According to PBEsol on HSE06 geometries, a Ni_Hf center in monoclinic hafnium oxide [#14] (charge -1, spin 1/2, about C1 symmetry, nucleus: Ni with 6 O at 1.86 to 2.22 Å, part of the defect and with the most spin) (remark: not checked against measurements; the ground state is unsure) has a ⁶¹Ni quadrupole coupling constant of -37.2 MHz.